We ran a collision-limit estimate on ωB97M-V//PBE0-D3(BJ) on the gas-phase reaction IrI4 → IrI3 + I (remark: not checked against measurements; unsure, as CCSD(T) disagrees; a ground state's spin is unsure) and found that its log10 of an upper bound on the high-pressure rate constant in s⁻¹ (200 °C) is 1.6, its log10 of an upper bound on the high-pressure rate constant in s⁻¹ (300 °C) is 4.2 and its log10 of an upper bound on the high-pressure rate constant in s⁻¹ (400 °C) is 6.1.